DFT results

With DFT-PBEsol, we obtain for the Ca-Sc-Rh compound CaScRh2 (P4/mmm) (at the lattice parameters of CaYRh2) a directionally averaged bare plasma frequency of 5.244 eV, an ab-plane unscreened plasma frequency of 5.342 eV, an intraband plasma frequency ωp (E ∥ c) of 5.041 eV, a product of resistivity and electron mean free path, averaged over directions of 13.75 10⁻¹⁶ Ω m², a product of resistivity and electron mean free path in the ab plane of 13.31 10⁻¹⁶ Ω m² and a product of resistivity and electron mean free path along the c direction of 14.70 10⁻¹⁶ Ω m².
Measurements on NaNO2 (Imm2) find a formation enthalpy of -359 kJ/mol (rhombic, 298 K). Calculations on ferroelectric NaNO2 with GAM yield an enthalpy of formation of -0.82 eV atom⁻¹.
With OFR2, we obtain for the V-Rh compound VRh3 (Pm-3m) (-1.5% uniaxial strain parallel to [111]) a DOS near EF (about ±0.2 eV) of 0.569 states/eV per atom, a mean Fermi speed of 4.983 10⁵ m/s, a strain energy Es of 5.027 meV per atom and a uniaxial tensile stress (negative in compression) of -8.057 GPa.
Calculations on GeS2O8 (C2/m) with MGGAC (remark: doubtful) yield a direction-averaged hole mass mh (harmonic mean) of 5.231 m_0.
With DFT (r2SCAN), we obtain for the Fe-Pd-Cu compound FePd2Cu (P4/mmm) (+1.5% [001] uniaxial strain, lateral dimensions fixed) an average nearest-neighbour interatomic distance of 2.652 Å, a minimum distance from Cu to its nearest neighbors of 2.651 Å and a longest Cu bond length in the first coordination shell of 2.765 Å.
With DFT-PBEsol, we obtain for Lu3LaS4F4 (Imm2) an electron band mass of 0.38 m_0.
With hybrid DFT (HSE06), we obtain for yttrium cobalt boride (YCo3B2) (P6/mmm) (under an applied pressure of 15 GPa) a minimum optical phonon frequency ω_min at the Γ point (imaginary modes negative) of 183.5 cm-1.
Calculations on potassium yttrium sulfide (KYS2) (R3m) with DFT (r2SCAN) yield a density ρ of 3.055 g/cc, an average nearest-neighbour interatomic distance of 2.867 Å, a lattice parameter a of 4.018 Å, a c-axis lattice parameter of 22.41 Å and an average distance from the S site to its 3 nearest neighbors of 2.764 Å.
With EAM (force field), we obtain for L12 Pt3Ni (Pm-3m) (remark: without LO-TO splitting) a highest phonon wavenumber at q = 0 (without LO–TO splitting) of 200 cm-1.
With DFT (r2SCAN), we obtain for CrAu3 (Pm-3m) a minimum optical phonon frequency ω_min at the Γ point (imaginary modes negative) of 80.09 cm-1.
With optB86b-vdW, we obtain for the Sc-Zr-Li-Zn compound ScZrLiZn (P4mm) a DOS near EF (about ±0.2 eV) of 1.084 states/eV per atom and a mean Fermi speed of 1.535 10⁵ m/s.
Calculations on triclinic CaGe2O5 with DFT (r2SCAN) yield an average high-frequency dielectric constant of 3.545 and a long-wavelength refractive index n∞ averaged over polarisation directions of 1.883.
Calculations on platinum boride (Pt2B) (P63/mmc) with PET-OMat-S (machine-learned potential) (remark: without LO-TO splitting) yield a highest phonon wavenumber at q = 0 (without LO–TO splitting) of 475 cm-1.
With sX-LDA, we obtain for scheelite-type MoSrO4 (I41/a) a calculated band-gap energy of 5.05 eV.
Calculations on ZnAsS3 (C2/m) with r2SCAN+D3(BJ) yield a minimum optical phonon frequency ω_min at the Γ point (imaginary modes negative) of 52.62 cm-1.
Calculations on Ga2SbS4 (I4/m) ((001)-plane biaxial strain: +1.6%) with hybrid DFT (HSE06) yield a minimum optical phonon frequency ω_min at the Γ point (imaginary modes negative) of -51.31 cm-1.